1. Pb(C3H2O4)2(H2O)²⁻ ion in water solution, distorted seesaw, singlet, ligand bound by 3 carboxyl O; ligand, in any protonation state: malonate: ωB97M-V/SMD//B3LYP-D4 with no outer waters minimum Wiberg bond order between Pb and a carboxyl O of the ligand 0.30, max WBI(Pb–O_carboxyl) 0.34, Wiberg bond index (WBI) of the Pb–water bond 0.18